Computed values

crystal & case & method & C-H distance (breaking bond) [Å] & C-H Mayer bond order (breaking bond) & C-H distance (forming bond) [Å] & C-H Mayer bond order (forming bond) \\
\hline
transition state of the gas-phase abstraction Rh(EtCp)(cod) + CH3 → Rh(cyclo[CH2CH2CHCHCH2CHCHCH])(EtCp) + CH4 & doublet path; cod: 1,5-cyclooctadiene & ωB97X-D3(BJ) & 1.28 & 0.56 & 1.44 & 0.48 \\